Calculated properties

rev-vdW-DF2 run on monoclinic Mo4S3Se3Te2 in Pm finished: average distance from Te to its 3 nearest neighbors = 2.718 Å, average distance from Se to its 3 nearest neighbors = 2.543 Å
r²SCAN run on monoclinic Mg5PbSe4Te2 in Cm finished: average distance from Te to its 3 nearest neighbors = 2.774 Å
PBE+D3(BJ) run on monoclinic Bi2SeTe2 in P2/m finished: average distance from Te to its 3 nearest neighbors = 3.136 Å
PBE+D3(BJ) run on Bi2InSbTe3Se3 in Cm finished: average distance from Te to its 3 nearest neighbors = 3.020 Å, average distance from Se to its 3 nearest neighbors = 2.875 Å
rev-vdW-DF2 run on monoclinic MoS5Te3W3 in Pm finished: average distance from Te to its 3 nearest neighbors = 2.731 Å